Simulation summary

Compound & Symmetry & Method & Result \\
\hline
Ca$_2$Au$_3$Zn & Pmm2, No. 25 & DFT (r2SCAN) & real part ε$_1$ of the complex permittivity for 633 nm light -8.3; absorptive part ε$_2$ of the complex permittivity for 633 nm light 11 \\
Rb$_6$PuO$_6$ & R-3, No. 148 & hybrid DFT (HSE06) & theoretical smallest direct gap 2.72 eV \\
Pt$_9$In$_2$Sn & P4/mmm, No. 123 & DFT (r2SCAN) & ⟨q$_{Bader}$⟩(Pt) -0.39 e; ⟨q$_{Bader}$⟩(In) 1.14 e; ⟨q$_{Bader}$⟩(Sn) 1.24 e \\
Na$_2$CaPbF$_8$ & Pmmm, No. 47 & r2SCAN+SOC & spin splitting of the valence band 0.00 meV; α (VB spin splitting) 0.00 eV Å; spin-orbit-induced spin splitting in the conduction band 0.00 meV; k-linear conduction-band spin-splitting coefficient 0.00 eV Å \\